Calculated properties

crystal; symmetry; system; theory; remark; result
monoclinic ZrO2; -; point defect Mn_Zr, charge -2, spin 5/2, about C1 symmetry, nucleus: O with 2 Zr at 1.98 to 2.07 Å and 1 Mn at 2.12 Å, 2.12 Å from the atom with the most spin; HSE06; -; p-orbital spin population in the atom's PAW sphere 0.017 electrons
GaP; -; S_P-V_Ga complex, charge -1, spin 1/2, about Cs symmetry, nucleus: P with 4 Ga at 2.36 to 2.38 Å, 3.95 Å from the atom with the most spin, mean of 2 alike; PBEsol on HSE06 geometries; -; Voronoi atomic spin population ρ 0.025 electrons
gaseous MoCl3(PMe3)2; -; name: trichlorobis(trimethylphosphine)molybdenum; binary-encounter-Bethe (BEB) theory on G0W0 levels//ωB97X-D3(BJ); not checked against measurements; "total electron-impact ionization cross section at 50 eV 43.9 Å²; total electron-impact ionization cross section at 70 eV 45.1 Å²; total electron-impact ionization cross section at 100 eV 42.9 Å²; total electron-impact ionization cross section at 200 eV 32.9 Å²; total electron-impact ionization cross section at 500 eV 18.7 Å²; total electron-impact ionization cross section at 1000 eV 11.2 Å²"
MoSi2; I4/mmm; cleavage through a sheet of Al on Si sites in the (001) plane, C11b structure, 2.44 Al per nm² or 1 per 4 primitive cells of the plane, neutral cell, cut between atomic planes 1.33 Å apart, with Si outermost on both sides; r2SCAN+rVV10 on r2SCAN geometries; not checked against measurements; "W_sep(with Al) − W_sep(pure) per Al atom for rigid cleavage -0.13 eV; rigid-block cohesive strength estimated at the separation of maximum traction in r2SCAN 34.7 GPa; relative change in cohesive strength vs. the pure crystal (estimated at the r2SCAN peak-stress separation) -4.5 %"
amorphous Si3N4 with NH2 and NH surface densities of 4.3 and 4.3 nm⁻²; -; etch step (*N)2(*NH)Si(NH2) + HF(g) → (*N)(*NH)SiF(NH2) + *NH (HF breaking the Si-N back bond (to *N)), initial coordination shell of the reacting Si: 4 N at 1.71, 1.71, 1.81 and 1.85 Å, scissile bond 1.85 Å, supercell area 1.16 nm²; rev-vdW-DF2//r2SCAN+rVV10; "not checked against measurements; one patch of a glass that a learned potential made; one site of one small amorphous model; the surface is metastable, as it has a lower form"; reactant adsorption energy (negative if bound) -0.89 eV
reaction Co(Me-amd)2* → Co(CH3NC(CH2)NCH3)(Me-amd)* + H* on Si-terminated CoSi2(111) precovered with 6.1 I per nm²; -; 1.49 nm² cell, Me-amd: N,N'-dimethylacetamidinate; optB88-vdW//rev-vdW-DF2; "the same calculation in rev-vdW-DF2 missed its lab check on clean surfaces' barriers; the surface itself rearranges; the search may have missed a lower arrangement of the layer; it binds differently on the clean surface"; ΔEa,app (covered − clean), with gas-phase reference states 3.94 eV
Al(C2H5)(acac) adsorbed on Al/Ru-terminated RuAl(110); -; acac: acetylacetonate; rev-vdW-DF2; -; "nearest-neighbour Al_ads–Ru_surf distance 2.50 Å; shortest bond between an Al atom of the adsorbate and an Al atom of the surface 2.78 Å; nearest-neighbour C_ads–Ru_surf distance 2.19 Å; nearest-neighbour H_ads–Ru_surf distance 1.84 Å; nearest-neighbour C_ads–Al_surf distance 2.52 Å; nearest-neighbour O_ads–Al_surf distance 1.94 Å"
tetragonal NbAl3; I4/mmm, no. 139; D0_22, constant P = −2 GPa, tension ∥ [100], other stress components relaxed, stress and strain relative to the hydrostatic reference; PBEsol; -; "true tensile stress σ at ε = 1% 2.05 GPa; true tensile stress σ at ε = 2.5% 5.06 GPa; true tensile stress σ at ε = 5% 9.78 GPa; true tensile stress σ at ε = 7.5% 14.0 GPa; true tensile stress σ at ε = 10% 17.6 GPa; true tensile stress σ at ε = 12.5% 20.2 GPa"
regular Ge-Ge bond with an additional F atom near the interface of GeO2 on Ge(001) after nitridation of the GeO2; -; depth in Ge = 1.1 Å, relative to interface 2; HISS; "one site in one model; not checked against measurements"; "ΔE_pass (molecular F2 reference, EF at Ge midgap, negative if exothermic) -2.46 eV; HF passivation energy E_pass with 1/2 H2 evolved (EF = Ev + Eg/2 of Ge, exothermic if negative) 0.58 eV"
free-standing rock-salt (Fm-3m) GaN(110) slab with 10 cation layers; -; 3 adsorbed H2O per face in a 2×2 cell (50 Å²); r2SCAN+rVV10; "not checked against measurements; the film's outer layers changed phase"; "cation-plane spacing d(1–2), numbered from the outermost plane, mean of top and bottom 1.895 Å; cation-plane spacing d(2–3), numbered from the outermost plane, mean of top and bottom 1.466 Å; cation-plane spacing d(3–4), numbered from the outermost plane, mean of top and bottom 1.542 Å; cation-plane spacing d(4–5), numbered from the outermost plane, mean of top and bottom 1.464 Å; cation-plane spacing d(5–6), numbered from the outermost plane, mean of top and bottom 1.511 Å"
decomposition of surface-bound HCHO to surface-bound HCO and H on Rh(111) with 3.0 coadsorbed PF3 per nm²; -; 1.01 nm² surface supercell; harmonic transition-state theory on r2SCAN+rVV10//rev-vdW-DF2; "the same calculation in rev-vdW-DF2 missed its lab check on clean surfaces' barriers; any barrier to entering the layer is left out; the slab's lower magnetic state isn't used"; log10 of the reactive sticking coefficient at 300 °C, neglecting site blocking by the layer 0.0
4H-SiC; -; complex formed by Si-site Mg and Si-site vanadium, 4H, charge state +1, S = 1, Si(h) and Si(k) sites, approx. Cs symmetry; HSE06; "such values missed their lab check; not corrected for spin contamination"; "spin-spin dipolar zero-field splitting parameter D 1483 MHz; magnitude of the transverse zero-field splitting from dipolar spin-spin coupling alone 233 MHz"
gaseous BH3(OMe2); -; name: (dimethyl ether)trihydridoboron; G0W0@ωB97X-D3(BJ)//ωB97X-D3(BJ); not checked against measurements; "electron binding energy of occupied level 11, numbered downward from the highest with degenerate levels taken together 22.8 eV; electron binding energy of occupied level 12, numbered downward from the highest with degenerate levels taken together 24.7 eV; electron binding energy of occupied level 13, numbered downward from the highest with degenerate levels taken together 33.8 eV"
amorphous In-Ga oxide (In:Ga = 2:1); -; "O atom (bonded to 2 In and 1 Ga; 2.29 Å from the defect) at interstitial H (charge +1; as a hydroxyl; nearest metals In at 2.4 Å, In at 2.4 Å, In at 2.7 Å, Ga at 2.7 Å and Ga at 2.9 Å)"; r2SCAN; "such values missed their lab check; a learned potential made the glass"; "¹⁷O quadrupole coupling C_Q (eQV_zz/h) 5.95 MHz; electric-field-gradient (EFG) asymmetry η 0.12"
GaAs; -; B_Ga-O_As complex, charge 0, spin 1/2, about C3v symmetry, nucleus: Ga with 4 As at 2.46 Å, 7.62 Å from the atom with the most spin, mean of 3 alike; PBEsol on HSE06 geometries; this charge is never the stable one; Voronoi atomic spin population ρ 0.006 electrons
pristine Pt(111); -; "Si atom (in SiH; bonded to H, and to 3 Pt of the surface; one of 2 alike) of reacted Si2H6 (split into 2 × SiH (on Pt) and 4 × H (on Pt)), adsorbed at an areal density of 0.94/nm²"; r2SCAN+rVV10; other products may be lower; "r(Si-H) 1.48 Å; d_min(Si_ads–Pt_surf) 2.25 Å; d_max(Si–Pt) to the surface 2.30 Å; height above the topmost non-hydrogen atom of the adsorbate-free surface 1.7 Å"
In-Ga-Zn oxide (amorphous, 3:1:2 metal atomic ratio); -; "O atom (bonded to 2 In and 2 Zn; to 3 In and 1 Zn without the defect; 2.58 Å from the defect) at an O vacancy holding two H (charge 0; as two H on metals; the missing O was bonded to 4 In; nearest metals In at 2.1 Å, In at 2.2 Å, In at 2.5 Å, In at 2.5 Å and Ga at 3.6 Å)"; HSE06 on r2SCAN geometries; "such values missed their lab check; a learned potential made the glass"; ¹⁷O quadrupole coupling C_Q (eQV_zz/h) -3.11 MHz
wurtzite GaN co-doped with Ca (16.7% of cation sites) and Zr (16.7% of cation sites); -; (0001) film, -2% epitaxial strain, one Ga32Ca8Zr8N48 SQS supercell; r2SCAN+rVV10; -; "theoretical density 5.411 g cm⁻³; effective polar phonon frequency normal to the c axis 499 cm^-1; effective polar optical phonon frequency parallel to the c axis 454 cm^-1"
C; Fd-3m; Mn on C's site, charge 0, spin 1/2, about D2d symmetry, nucleus: Mn with 12 C at 1.76 to 2.57 Å, part of the defect and with the most spin; DD-PBE0 on HSE06 geometries; "transition-metal guests' couplings missed their lab check; the orbital term is left out, and may be large"; "⁵⁵Mn Fermi contact parameter -31.3 MHz; ⁵⁵Mn anisotropic hyperfine coupling b (A∥ = a + 2b) 132 MHz"
free-standing monolayer h-BN with a four-atom hole (one N and its three neighbours) whose 6 rim atoms are O-substituted, plus one adsorbed Pb atom; -; -; RPBE on r2SCAN+rVV10 geometries; "not checked against measurements; assumes that the spin changes freely"; cross-layer diffusion barrier starting at the landing site 1.60 eV
HfO2/N-incorporated SiO2 on (001) silicon; -; model's 3 Hf atoms bonded to five O and two N in the amorphous HfO2 in a stack; PBEsol on HSE06 geometries; "atoms' shifts narrowly missed their lab check; one small model of the interface; the frozen core made Hf's shifts 21% too large in test molecules"; "mean initial-state Hf 4f core-level shift (CLS), referenced to the average BE inside the a-HfO2 0.06 eV; minimum initial-state Hf 4f core-level shift relative to the mean line inside the amorphous HfO2 -0.23 eV; maximum initial-state Hf 4f core-level shift relative to the mean line inside the amorphous HfO2 0.34 eV"
amorphous In-Ga oxide (In:Ga = 1:5); -; "In atom (bonded to 6 O; 3.32 Å from the defect) at an O vacancy with one H 2.8 Å away (charge -1; as H on metal; the missing O was bonded to 3 Ga; the metals nearest to the vacant site are Ga at 1.5 Å, Ga at 1.7 Å, Ga at 2.2 Å, Ga at 3.2 Å and Ga at 3.3 Å)"; HSE06 on r2SCAN geometries; "such values missed their lab check, which had only other elements; a learned potential made the glass; metals trap two of the electrons, and in HSE06 such forms are almost never as stable as charge +1"; ¹¹⁵In NQCC (C_Q) -160 MHz
In-Ga-Zn oxide (amorphous, 1:2:1 metal atomic ratio); -; "O atom (bonded to 2 Ga and 2 Zn; 3.97 Å from the defect) at an O vacancy holding two H (charge 0; as two H on metals; the missing O was bonded to 1 In, 1 Ga and 1 Zn; nearest metals Zn at 1.8 Å, Ga at 2.1 Å, In at 2.6 Å, Ga at 3.1 Å and Ga at 3.2 Å)"; LAK on r2SCAN geometries; "such values missed their lab check; a learned potential made the glass"; ¹⁷O quadrupole coupling C_Q (eQV_zz/h) 3.71 MHz
hydroxylated hexagonal La2O3(0001), with 10.0 OH per nm²; -; "Zr atom (in Cl3Zr; bonded to 3 Cl, and to 3 O of the surface) of the adsorbed product of the step O-H* + ZrCl4 → O-ZrCl3* + HCl, coverage 0.83 per nm²"; PBEsol ΔSCF on r2SCAN+rVV10 geometries; "its lab check passed, but had no case like this; one of several forms of this termination; the surface is metastable, as it has a lower form; its calibration, in a metal, may not carry over; the product may have lower forms; a little less sure, as it converged slowly; less sure for a transition metal in a compound"; Zr 3d5/2 binding energy (referenced to the vacuum level of the adsorbate-free surface, calibrated to one measured line) 185.09 eV